Calculated properties

reaction TiCpN* → TiN* + (Cp)* on N/Ti-terminated TiN(100)
functional: r2SCAN+rVV10//rev-vdW-DF2
remark: this method puts whole depositions too far uphill
reaction energy at infinite separation of the adsorbed species: 1.69 eV

surface reaction Mo(NH3)Br2(ads) → Mo(HBr)(NH2)Br(ads) on Mo/N-terminated β-Mo2N(001)
functional: r2SCAN+rVV10//rev-vdW-DF2
remark: this method puts whole depositions too far uphill
reaction energy at infinite separation of the adsorbed species: 1.59 eV

bare WC(0001), ending in W, reaction Ru(EtCp)2 → C14H17Ru* + H* (by C-H scission; Ru(EtCp)2 = bis(ethylcyclopentadienyl)ruthenium), 0.88 nm² cell
functional: r2SCAN+rVV10
remark: not checked against measurements
energy change of reaction from isolated reactants to adsorbed products: -3.79 eV

*CH3CHCHCH2 → *CH2CHCHCH2 + *H over Ru(10-11)
functional: rev-vdW-DF2
remark: not checked against measurements
reaction energy at infinite separation of the adsorbed species: -0.47 eV

CH2CC* + O* -> CHCC* + OH* on Ni (111)
functional: optB88-vdW//rev-vdW-DF2
remark: not checked against measurements
reaction energy at infinite separation of the adsorbed species: 0.41 eV

bare W(110), reaction HfCp(NMe2)3 → C11H22HfN3* + H* (by C-H scission; HfCp(NMe2)3 = (cyclopentadienyl)tris(dimethylamido)hafnium) at a full inhibitor layer of trimethoxy(phenyl)silane (bound by SiPh(OMe)3 → SiC9H13O3* + ½ H2; 1.3 per nm²), less one molecule per cell,, 1.48 nm² cell
functional: rev-vdW-DF2//r2SCAN+rVV10
remark: not checked against measurements; a spectator ligand has slipped on or left its metal
energy change of reaction from isolated reactants to adsorbed products: -2.07 eV

mixed OH- and H-terminated Si(100)-(2×1), one of each on every dimer, OH all on one side of the dimer row, reaction O-H* + O-Si(SiCl3)Cl2* → (O)2Si(SiCl3)Cl* + HCl (later ligand exchange; following O-H* + Si2Cl6 → O-Si(SiCl3)Cl2* + HCl; the grafted Si is bonded to one O of the surface; SiCl3 = trichlorosilyl), surface supercell of 1.18 nm²
functional: r2SCAN+rVV10
remark: not checked against measurements
reaction energy to the separated products at the best site found: 0.48 eV

the reaction Ni(tmeda)Cl* + Al(C2H5)3Cl* → Ni(tmeda)(C2H5)Cl* + Al(C2H5)2Cl* on Al/Ni-terminated NiAl(110), tmeda: tetramethylethylenediamine
functional: r2SCAN+rVV10//rev-vdW-DF2
remark: this method puts whole depositions too far uphill
reaction energy at infinite separation of the adsorbed species: 0.29 eV

reaction SiC* → C* + Si* on Si-terminated MnP-type RhSi(011) (axes b < a < c)
functional: r2SCAN+rVV10//rev-vdW-DF2
remark: not checked against measurements; the surface itself rearranges
reaction energy at infinite separation of the adsorbed species: -0.08 eV

abstraction of one CH3CH(CH2)CH3 ligand from Al(CH3CH(CH2)CH3)3Cl* by Rh(PF3)2* to yield Al(CH3CH(CH2)CH3)2Cl* and Rh(CH3CH(CH2)CH3)(PF3)2* on Al/Rh-terminated RhAl(110)
functional: r2SCAN+rVV10//rev-vdW-DF2
remark: this method puts whole depositions too far uphill; an adsorbate has partly split
reaction energy at infinite separation of the adsorbed species: -0.58 eV

the reaction Cu(cod)* → Cu* + cod* on Cu(111), cod: 1,5-cyclooctadiene
functional: r2SCAN+rVV10//rev-vdW-DF2
remark: this method puts whole depositions too far uphill
reaction energy at infinite separation of the adsorbed species: 0.98 eV

the reaction SiI2OCH(CH3)2* → SiIOCH(CH3)2* + I* on Si-terminated C54-TiSi2(111)
functional: r2SCAN+rVV10//rev-vdW-DF2
remark: not checked against measurements
reaction energy at infinite separation of the adsorbed species: -0.03 eV

Ta(CH3O)5(a) → Ta(CH3O)4(a) + CH3O(a) at the Si-terminated TaSi2(10-12) surface
functional: optB88-vdW//rev-vdW-DF2
remark: this method puts whole depositions too far uphill
reaction energy at infinite separation of the adsorbed species: -0.80 eV

*HCOOH → *HCOO + *H over Co(0001)
functional: rev-vdW-DF2
remark: not checked against measurements
reaction energy at infinite separation of the adsorbed species: -0.85 eV

dissociation of adsorbed cyclo[C(CH2CH3)(SiI3)CHCHCHCH] into adsorbed EtCp and SiI3 on the Ni-terminated δ-Ni2Si(100) surface (lattice parameters b < a < c)
functional: rev-vdW-DF2
remark: not checked against measurements
reaction energy at infinite separation of the adsorbed species: -2.39 eV

amorphous HfO2 slab with a coverage of 6.7 OH nm⁻², holding the Ru(dmbd)(CO)2 fragment left when Ru(dmbd)(CO)3 loses CO, reaction Ru(dmbd)(CO)2* + H2 → RuH(CO)2(dmbd·H)* (and then RuC8H12O2 leaves to the gas), supercell area of 1.19 nm²
functional: rev-vdW-DF2//r2SCAN+rVV10
remark: not checked against measurements; one patch of a glass that a learned potential made; the precursor's own reaction is doubtful
ΔE, separated reactants → adsorbed products, annealed surface: -0.45 eV
ΔE_rxn (separated reactants → separated products, surface annealed): 0.30 eV
product desorption energy: 0.74 eV

elementary step COH* → CO* + H* at the Co/Si-terminated (100) surface of CoSi
functional: rev-vdW-DF2
remark: not checked against measurements
reaction energy at infinite separation of the adsorbed species: -1.71 eV

AlH(CH3)F(ads) → Al(CH3)F(ads) + H(ads) on Al-terminated RuAl(100)
functional: RPBE//rev-vdW-DF2
remark: this method puts whole depositions too far uphill
reaction energy at infinite separation of the adsorbed species: 0.73 eV

reaction MoCp2Cl2* → Mo(cyclo[CCHCHCHCH])CpCl2* + H* on Mo(110)
functional: rev-vdW-DF2
remark: this method puts whole depositions too far uphill
reaction energy at infinite separation of the adsorbed species: -3.82 eV

OH-covered Cu2O(100) (5.6 bridging OH per nm²), a model for native Cu oxide, reaction O-H* + Ru(tmm)(CO)3 → O-Ru(CO)3(tmm·H)* (Ru(tmm)(CO)3 = tricarbonyl(trimethylenemethane)ruthenium), supercell area of 1.43 nm²
functional: rev-vdW-DF2//r2SCAN+rVV10
remark: not checked against measurements
energy change of reaction from isolated reactants to adsorbed products: -0.14 eV

amorphous SiO2 with 4.1 OH per nm², reaction O-H* + Hf(NMe2)4 → O-Hf(NMe2)3* + HNMe2 (Hf(NMe2)4 = tetrakis(dimethylamido)hafnium) at a full inhibitor layer of butyltrihydroxysilane (bound by Si(nBu)(OH)3 + H* → SiC4H11O2* + H2O; 2.8 per nm²), 1.45 nm² cell
functional: optB88-vdW//r2SCAN+rVV10
remark: not checked against measurements; one patch of a glass that a learned potential made; the separated products may be too high; the slab has a lower form
ΔE_r for non-interacting reactants going to non-interacting products: -1.13 eV

reaction SiHOCH(CH2N(CH3)2)(CH3)* → SiOCH(CH2N(CH3)2)(CH3)* + H* on Ni/Si-terminated NiSi(010) (axes b < a < c)
functional: optB88-vdW//rev-vdW-DF2
remark: not checked against measurements
reaction energy at infinite separation of the adsorbed species: -0.20 eV

reaction Ir(EtCp)(chd)* → Ir(cyclo[CH2CHCHCHCHCH])(EtCp)* + H* on Ir(111), chd: 1,3-cyclohexadiene
functional: rev-vdW-DF2
remark: this method puts whole depositions too far uphill
reaction energy at infinite separation of the adsorbed species: -2.67 eV

amorphous TiO2 with 4.1 OH/nm², reaction O-H* + Hf(NMe2)4 → O-Hf(NMe2)3* + HNMe2 (Hf(NMe2)4 = tetrakis(dimethylamido)hafnium) at a full inhibitor layer of butanethiol (bound by BuSH + OH* → C4H9S* + H2O; 2.7 per nm²), less one molecule per cell,, supercell area of 1.46 nm²
functional: optB88-vdW//r2SCAN+rVV10
remark: not checked against measurements; one patch of a glass that a learned potential made
energy change of reaction from isolated reactants to adsorbed products: -2.76 eV
ΔE_r for non-interacting reactants going to non-interacting products: -1.87 eV

hydrogen-transfer step N2H4* + Me-amd* → NH2NH* + HMe-amd* over Rh(111), HMe-amd: N,N'-dimethylacetamidine, Me-amd: N,N'-dimethylacetamidinate
functional: RPBE//rev-vdW-DF2
remark: not checked against measurements
reaction energy at infinite separation of the adsorbed species: 0.07 eV

Al(N(CH3)2)F2* → Al(N(CH3)2)F* + F* on the Al-terminated Al3Ta(110) surface
functional: r2SCAN+rVV10//rev-vdW-DF2
remark: this method puts whole depositions too far uphill
reaction energy at infinite separation of the adsorbed species: 0.89 eV

Ta2O5 in non-crystalline form, reaction Ta-O + H2O → Ta-OH + H-O of one molecule with one Ta-O bond, one site picked for a low-lying product, d(Ta–O) = 1.92 Å, ∠Ta–O–Ta = 143°, attacked Ta bound to 6 O, leaving O to 2 Ta
functional: PBE0-D3(BJ) on r2SCAN+rVV10 geometries
remark: the same calculation in r2SCAN+rVV10 missed its lab check on reaction energies; a learned potential made the glass; other bonds change too; the search is unsure in glasses with a metal; the attacked bond doesn't fully break
reaction energy relative to the gas-phase molecule and the pristine glass (negative = exothermic): -1.18 eV

amorphous Si3N4 with 4.3 NH2 and 4.3 NH per 100 Å² of surface, reaction Ru(tmm)(CO)3 → Ru(tmm)(CO)2* + CO (Ru(tmm)(CO)3 = tricarbonyl(trimethylenemethane)ruthenium) at a full inhibitor layer of benzoic acid (bound by PhCOOH + NH2* → C7H5O2* + NH3; 4.3 per nm²), less one molecule per cell,, supercell area of 1.16 nm²
functional: r2SCAN+rVV10
remark: not checked against measurements; its edge-sharing tetrahedra may be unusually reactive; one patch of a glass that a learned potential made; the slab has a lower form
energy change of reaction from isolated reactants to adsorbed products: 1.65 eV
ΔE_r for non-interacting reactants going to non-interacting products: 1.83 eV

amorphous InGaZnO4 with 6.9 OH/nm², reaction [C6H5N]H* + Hf(NMe2)4 → [C6H5N]Hf(NMe2)3* + HNMe2 (Hf(NMe2)4 = tetrakis(dimethylamido)hafnium) at a full inhibitor layer of aniline (bound by aniline + OH* → C6H6N* + H2O; 4.3 per nm²), supercell area of 1.16 nm²
functional: HSE06-D3(BJ)//r2SCAN+rVV10
remark: not checked against measurements; one patch of a glass that a learned potential made; the slab has a lower form
ΔE_r for non-interacting reactants going to non-interacting products: 2.27 eV

SiICH3* dissociation to SiCH3* + I* over the hexagonal MoSi2(10-11) surface with Si termination
functional: r2SCAN+rVV10//rev-vdW-DF2
remark: not checked against measurements; the surface itself rearranges
reaction energy at infinite separation of the adsorbed species: -0.71 eV

the reaction ScCl3* + AlI2* → AlClI2* + ScCl2* on Al/Sc-terminated Al3Sc(111)
functional: RPBE//rev-vdW-DF2
remark: this method puts whole depositions too far uphill
reaction energy at infinite separation of the adsorbed species: 0.65 eV

reaction Ta((CH3)3CN)(NH2)* → Ta((CH3)3CN)* + NH2* on N-terminated ε-TaN(10-11)
functional: optB88-vdW//rev-vdW-DF2
remark: this method puts whole depositions too far uphill
reaction energy at infinite separation of the adsorbed species: 0.18 eV